Simulation summary

| crystal | system | functional | average Cu-O bond distance [Å] | average Cu-S bond distance [Å] | smallest intermolecular H–H separation [Å] | nearest S–H distance between neighboring molecules [Å] | nearest C–H distance between neighboring molecules [Å] | nearest Cu–C distance between neighboring molecules [Å] |
|---|---|---|---|---|---|---|---|---|
| solid Cu(C14H28N3OS)2 (C14H28N3OS has SMILES CC(C)N(C(=O)N=C([S-])N(C(C)C)C(C)C)C(C)C) | molecular crystal, sp. gr. P-1, Z(primitive) = 1 | rev-vdW-DF2 | 1.932 | 2.290 | 2.27 | 2.98 | 2.88 | 3.27 |